| Formula | System | Theory | Remark | Result |
|---|---|---|---|---|
| 4H-SiC | point defect Sb(C), 4H polytype, C(h) site, q = +1, no phonon-carrier scattering, defect concentration 1×10²⁰ cm⁻³ | PBEsol (partly with r2SCAN force constants) + T-matrix and Boltzmann transport | the same calculation in r2SCAN missed its lab check on dopants that give free carriers; the defect's scattering is probably a little low; from a small supercell, whose images affect the defect strongly | κ_lat perpendicular to c at 300 K 142 W/mK; lattice thermal conductivity along the c axis at 300 K 128 W/mK |
| wurtzite AlN | point defect Li(Al), defect charge -2, conc. 1E20 cm-3, w/o free-carrier scattering, directional avg. | r2SCAN + T-matrix and Boltzmann transport | this method missed its lab check on dopants that give free carriers | phonon thermal conductivity at 300 K with the defect's mass mismatch but unchanged force constants 285 W/mK |